First-principles data

h-boron nitride, substitutional C impurity at the N site neighboring a substitutional Mg impurity at the B site, at the measured lattice, charge 0, atom: B with 2 N at 1.42 to 1.47 Å and 1 C at 1.47 Å, 1.5 Å from the defect | PBEsol ΔSCF on r2SCAN geometries (remark: such values missed their lab check, which had only other elements) | B 1s binding energy shift with respect to the pristine bulk -1.01 eV